Relaxed structures from a DFT study of these cases:
- solid Mo(hfac)3; molecular crystal
- gaseous Mo(hfac)3

They can include metastable forms, forms that only their symmetry keeps from distorting, and reference structures, such as a clean host or a free molecule. Many lattices were held, and may come from another functional.

The crystal (MoC15H3O6F18, net moment 18 μB), relaxed in rev-vdW-DF2 with the lattice free:
{"group": "P-3", "cell": {"a": 18.282, "c": 11.462}, "sites": [["C", "6g", 0.0053, 0.1612, 0.1431], ["C", "6g", 0.0391, 0.2331, 0.0537], ["C", "6g", 0.04, 0.8365, 0.7603], ["C", "6g", 0.0765, 0.9028, 0.6803], ["C", "6g", 0.0853, 0.5355, 0.1436], ["C", "6g", 0.0987, 0.2307, 0.5813], ["C", "6g", 0.0998, 0.5888, 0.6262], ["C", "6g", 0.1367, 0.4917, 0.9667], ["C", "6g", 0.1542, 0.6823, 0.4476], ["C", "6g", 0.1545, 0.5495, 0.0569], ["C", "6g", 0.1659, 0.6334, 0.5308], ["C", "6g", 0.1771, 0.433, 0.7942], ["C", "6g", 0.1976, 0.5014, 0.8854], ["C", "6g", 0.1978, 0.7805, 0.2745], ["C", "6g", 0.2123, 0.7238, 0.3583], ["F", "6g", 0.0047, 0.2836, 0.0674], ["F", "6g", 0.0124, 0.4619, 0.1241], ["F", "6g", 0.0234, 0.203, 0.9428], ["F", "6g", 0.0388, 0.2531, 0.5992], ["F", "6g", 0.0435, 0.6167, 0.6318], ["F", "6g", 0.0552, 0.5036, 0.6067], ["F", "6g", 0.0674, 0.5995, 0.1362], ["F", "6g", 0.0821, 0.1906, 0.4767], ["F", "6g", 0.0943, 0.3725, 0.7941], ["F", "6g", 0.1102, 0.5344, 0.255], ["F", "6g", 0.1163, 0.7626, 0.2741], ["F", "6g", 0.1246, 0.2831, 0.0641], ["F", "6g", 0.1283, 0.8252, 0.5727], ["F", "6g", 0.1365, 0.3833, 0.3067], ["F", "6g", 0.1373, 0.6011, 0.7323], ["F", "6g", 0.1711, 0.7767, 0.8169], ["F", "6g", 0.1978, 0.4662, 0.6851], ["F", "6g", 0.2197, 0.7732, 0.1638], ["H", "6g", 0.0499, 0.783, 0.7496], ["H", "6g", 0.0739, 0.4367, 0.9608], ["H", "6g", 0.0981, 0.6884, 0.4526], ["Mo", "2c", 0, 0, 0.2141], ["Mo", "2d", "1/3", "2/3", 0.4353], ["Mo", "2d", "1/3", "2/3", 0.9818], ["O", "6g", 0.0232, 0.1031, 0.1183], ["O", "6g", 0.0297, 0.1005, 0.6804], ["O", "6g", 0.2258, 0.6164, 0.0785], ["O", "6g", 0.2289, 0.6205, 0.5383], ["O", "6g", 0.2741, 0.5631, 0.8782], ["O", "6g", 0.278, 0.5588, 0.3383]]}

A free molecule (15 C, 18 F, 3 H, 1 Mo and 6 O atoms, net moment 3 μB), relaxed in rev-vdW-DF2:
43
pbc="F F F"
H 2.68 -3.609 0.344
H 0.1 3.193 3.181
H -2.78 0.416 -3.525
F 2.443 -2.512 -3.169
F 3.826 -3.41 -1.716
F 3.973 -1.27 -2.197
F 1.386 -2.645 3.661
F 1.966 -4.393 2.46
F -0.156 -3.87 2.687
F -3.355 2.649 2.012
F -2.184 3.164 3.799
F -2.926 1.114 3.524
F 3.499 1.914 2.533
F 2.4 3.739 3.078
F 3.069 3.434 1.006
F -1.353 3.694 -2.617
F -2.026 2.506 -4.339
F 0.119 2.668 -3.885
F -2.619 -3.099 -2.42
F -3.984 -1.606 -3.281
F -4.078 -2.075 -1.136
O 1.418 -0.894 -1.144
O 0.33 -1.462 1.369
O -1.342 0.882 1.241
O 1.407 1.202 0.834
O -0.333 1.374 -1.456
O -1.481 -1.102 -0.844
C 2.034 -2.739 0.261
C 0.076 2.424 2.414
C -2.11 0.316 -2.675
C 2.112 -1.949 -0.887
C 1.154 -2.451 1.307
C -1.14 1.803 2.12
C 1.262 2.09 1.758
C -1.189 1.334 -2.419
C -2.199 -0.827 -1.878
C 3.103 -2.295 -2
C 1.092 -3.356 2.539
C -2.411 2.192 2.878
C 2.568 2.808 2.102
C -1.117 2.561 -3.331
C -3.235 -1.909 -2.188
Mo 0 0 0

A free molecule (15 C, 18 F, 3 H, 1 Mo and 6 O atoms, net moment 3 μB), relaxed in rev-vdW-DF2:
43
pbc="F F F"
H 2.654 -3.63 0.321
H 0.123 3.172 3.201
H -2.776 0.458 -3.522
F 3.955 -1.311 -2.223
F 2.398 -2.522 -3.191
F 3.776 -3.449 -1.751
F 1.964 -4.402 2.445
F -0.158 -3.884 2.683
F 1.387 -2.656 3.649
F -2.93 1.142 3.524
F -3.334 2.676 2.004
F -2.164 3.184 3.794
F 3.509 1.849 2.561
F 2.43 3.678 3.128
F 3.106 3.397 1.056
F 0.113 2.712 -3.865
F -1.345 3.725 -2.571
F -2.035 2.561 -4.303
F -2.615 -3.072 -2.453
F -3.97 -1.571 -3.315
F -4.086 -2.057 -1.175
O 1.409 -0.899 -1.153
O 0.323 -1.47 1.363
O -1.337 0.887 1.244
O 1.417 1.183 0.845
O -0.326 1.388 -1.445
O -1.486 -1.089 -0.853
C 2.014 -2.755 0.244
C 0.093 2.408 2.429
C -2.107 0.347 -2.673
C 2.092 -1.964 -0.904
C 1.144 -2.462 1.296
C -1.129 1.805 2.125
C 1.279 2.063 1.777
C -1.186 1.362 -2.405
C -2.199 -0.804 -1.889
C 3.07 -2.321 -2.025
C 1.088 -3.367 2.528
C -2.399 2.211 2.876
C 2.592 2.76 2.139
C -1.118 2.601 -3.301
C -3.233 -1.883 -2.217
Mo 0 0 0
